Simulation summary

Mg8PtAu2 (C2/m) was studied in r2SCAN, where its electrons per atom (filled shells, Pt 5d) equals 9.5, its band centre from the Fermi level (filled shells, Pt 5d) equals -3.41 eV, its electrons per atom (filled shells, Au 5d) equals 9.8 and its band centre from the Fermi level (filled shells, Au 5d) equals -5.26 eV.

Cs3Cd2GeBr9 (P-3m1) was studied in r2SCAN+rVV10, where its electrons per atom (filled shells, Ge 4p) equals 1.6, its electrons per atom (filled shells, Br 4p) equals 5.6 and its band centre from the valence band top (filled shells, Br 4p) equals -2.13 eV.